Computed values

r2SCAN+rVV10 with HSE06 band edges run on BaP4Te2 (Pnma), Te vacancy, site 4c at 0.44 0.25 0.44 finished: number of unpaired electrons (q = +1) = 1, number of unpaired electrons (q = 0) = 0.00, number of unpaired electrons (q = -2) = 0.00
r2SCAN with HSE06 band edges run on MoO3 (molybdenum oxide) (P63/m), interstitial Li (remark: further charges may be stable) finished: number of unpaired electrons (q = +1) = 0.00, number of unpaired electrons (q = 0) = 1
r2SCAN with HSE06 band edges run on NaCuTiS3 (Pnma), Mg on Cu's site finished: number of unpaired electrons (q = +1) = 0.00, number of unpaired electrons (q = 0) = 1
r2SCAN with HSE06 band edges run on Ba2MgB2O6 (R-3m), Si incorporated on the B sublattice finished: number of unpaired electrons (q = +1) = 0.00, number of unpaired electrons (q = 0) = 1, number of unpaired electrons (q = -1) = 0.00
r2SCAN+rVV10 with HSE06 band edges run on tungstenite (WS2) (P63/mmc), Zr incorporated on the W sublattice (remark: further charges may be stable) finished: number of unpaired electrons (q = 0) = 0.00, number of unpaired electrons (q = -1) = 1, number of unpaired electrons (q = -2) = 0.00
r2SCAN+rVV10 with HSE06 band edges run on LiTlS (lithium thallium sulfide) (P4/nmm), Ni incorporated on the Li sublattice finished: number of unpaired electrons (q = +2) = 3, number of unpaired electrons (q = +1) = 2, number of unpaired electrons (q = 0) = 1, number of unpaired electrons (q = -1) = 0.00
r2SCAN with HSE06 band edges run on Zn2SeS (P-4m2), interstitial S finished: number of unpaired electrons (q = +1) = 1, number of unpaired electrons (q = 0) = 0.00, number of unpaired electrons (q = -2) = 0.00
r2SCAN with HSE06 band edges run on SrTeO4 (Pbcn), La incorporated on the Sr sublattice finished: number of unpaired electrons (q = +1) = 0.00, number of unpaired electrons (q = 0) = 1, number of unpaired electrons (q = -1) = 0.00
r2SCAN with HSE06 band edges run on Mg2CdS3 (magnesium cadmium sulfide) (Fdd2), Mg vacancy defect, site 8a at 0 0 0 (remark: further charges may be stable) finished: number of unpaired electrons (q = +4) = 0.00, number of unpaired electrons (q = +2) = 0.00, number of unpaired electrons (q = -1) = 1, number of unpaired electrons (q = -2) = 0.00
r2SCAN with HSE06 band edges run on hexagonal perovskite Ta4Ba5O15, Ba vacancy defect, site 1a at 0 0 0 finished: number of unpaired electrons (q = -1) = 1, number of unpaired electrons (q = -2) = 0.00
r2SCAN with HSE06 band edges run on Zr3GeO8 (I-42m), N incorporated on the O sublattice, site 8i at 0.21 0.21 0.41 (remark: further charges may be stable) finished: number of unpaired electrons (q = +3) = 0.00, number of unpaired electrons (q = +2) = 1, number of unpaired electrons (q = +1) = 0.00, number of unpaired electrons (q = -1) = 0.00
r2SCAN with HSE06 band edges run on Y4Zr3O12 (yttrium zirconium oxide) (P-1), N incorporated on the O sublattice, site 2i at 0.17 0.43 0.57 finished: number of unpaired electrons (q = +3) = 0.00, number of unpaired electrons (q = +2) = 1, number of unpaired electrons (q = +1) = 0.00, number of unpaired electrons (q = -1) = 0.00
r2SCAN with HSE06 band edges run on InGa3O6 (indium gallium oxide) (P-1), Fe incorporated on the Ga sublattice, site 2i at 0.42 0.69 0.82 finished: number of unpaired electrons (q = +2) = 3, number of unpaired electrons (q = +1) = 4, number of unpaired electrons (q = 0) = 5
r2SCAN with HSE06 band edges run on MgCd2S3 (Imm2), Mg vacancy (remark: further charges may be stable) finished: number of unpaired electrons (q = +4) = 0.00, number of unpaired electrons (q = +2) = 0.00, number of unpaired electrons (q = -1) = 1, number of unpaired electrons (q = -2) = 0.00
r2SCAN with HSE06 band edges run on Cs5BiMo4O16 (cesium bismuth molybdenum oxide) (C2/c), N incorporated on the O sublattice, site 8f at 0.19 0.37 0.26 finished: number of unpaired electrons (q = +2) = 1, number of unpaired electrons (q = +1) = 0.00, number of unpaired electrons (q = 0) = 1, number of unpaired electrons (q = -1) = 0.00
r2SCAN with HSE06 band edges run on M-TaYO4 (C2/c), Ta vacancy defect (remark: further charges may be stable) finished: number of unpaired electrons (q = +3) = 0.00, number of unpaired electrons (q = +2) = 1, number of unpaired electrons (q = 0) = 1, number of unpaired electrons (q = -1) = 2, number of unpaired electrons (q = -5) = 0.00
r2SCAN with HSE06 band edges run on beta-GaNaO2, C incorporated on the O sublattice, site 4a at 0.04 0.59 0.36 (remark: further charges may be stable) finished: number of unpaired electrons (q = +4) = 0.00, number of unpaired electrons (q = +3) = 1, number of unpaired electrons (q = +2) = 0.00, number of unpaired electrons (q = 0) = 2, number of unpaired electrons (q = -1) = 1
r2SCAN+rVV10 with HSE06 band edges run on CsYCdSe3 (cesium yttrium cadmium selenide) (Cmcm), N incorporated on the Se sublattice, site 4c at 0 0.94 0.25 (remark: further charges may be stable) finished: number of unpaired electrons (q = 0) = 1, number of unpaired electrons (q = -1) = 0.00
r2SCAN+rVV10 with HSE06 band edges run on In2ZnSe2S2 (P1), N incorporated on the Se sublattice, site 1a at 0.13 0.64 0.73 finished: number of unpaired electrons (q = 0) = 1, number of unpaired electrons (q = -1) = 0.00
r2SCAN with HSE06 band edges run on Ag2GaAlO4 (silver gallium aluminum oxide) (P-3m1), N incorporated on the O sublattice, site 2d at 1/3 2/3 0.08 (remark: further charges may be stable) finished: number of unpaired electrons (q = 0) = 1, number of unpaired electrons (q = -1) = 0.00
r2SCAN with HSE06 band edges run on LiSbF6 (R-3), O incorporated on the F sublattice finished: number of unpaired electrons (q = +1) = 2, number of unpaired electrons (q = 0) = 1, number of unpaired electrons (q = -1) = 0.00
r2SCAN with HSE06 band edges run on SrGa2Si2O8 (P21/c), Al on Si's site, site 4e at 0.06 0.08 0.74 (remark: further charges may be stable) finished: number of unpaired electrons (q = 0) = 1, number of unpaired electrons (q = -1) = 0.00
r2SCAN with HSE06 band edges run on La3SbO3 (C2/m), antisite O on the Sb sublattice finished: number of unpaired electrons (q = +1) = 0.00, number of unpaired electrons (q = 0) = 1, number of unpaired electrons (q = -1) = 0.00
r2SCAN with HSE06 band edges run on MgAu2F8 (magnesium gold fluoride) (P21/c), S incorporated on the F sublattice, site 4e at 0.43 0.7 0.28 finished: number of unpaired electrons (q = +1) = 2, number of unpaired electrons (q = 0) = 1, number of unpaired electrons (q = -1) = 0.00